First-principles data

According to G0W0 from r2SCAN + r2SCAN relaxation energies, a Cr dopant on a Ga site (Cr_Ga) in ZnInGaO4 (space group R3m) (remark: less sure for a partly filled d or f shell; a charge may not be stable; an unsure finite-size correction; the carriers may be the host's own; the host's gap may be too narrow; a doubtful quasiparticle; not converged with the cell's size; not checked against measurements) has a (+3/+2) defect level above the top of the valence band of 0.39 eV.
At the r2SCAN with HSE06 band edges level, a F interstitial defect (F_i) in alpha-quartz SiO2 (remark: a lower state may be missing; the host's gap may be too narrow; the carriers probably lie mostly on the host's atoms) shows a (0/-1) defect level above the top of the valence band of 2.16 eV and a (0/-1) defect level below the bottom of the conduction band of 5.63 eV.
At the PBEsol on r2SCAN geometries level, interstitially incorporated Ru in amorphous GeSe2 (mean over cells' lowest sites) (remark: not checked against measurements; a learned potential made the glass; the guest binds to a flaw of the glass in some cells; charge or spin leaves the guest in some cells; inside a band) shows a (+3/+2) defect level above the top of the valence band of -0.75 eV.
According to r2SCAN with HSE06 band edges + a polaron self-interaction correction, a K dopant on a Mg site (K_Mg) in MgO (remark: the host's gap may be too narrow; this method missed its lab check) has a (0/-1) defect level above the top of the valence band of 1.43 eV and a (0/-1) defect level below the bottom of the conduction band of 5.11 eV.